Al5PAs4 (R3m), neutral As vacancy (site 1 of 4), 40-atom cell; PBE (remark: doubtful: the moment doesn't fit the electron count, so bands are partly filled on this k-mesh); computed widest gap near the Fermi level 0.227 eV; computed gap between filled and empty levels 0.000 eV
ordered WS0.5Se1.5 (P3m1); HSE06@PBE; computed widest gap near the Fermi level 1.381 eV; computed gap between filled and empty levels 1.381 eV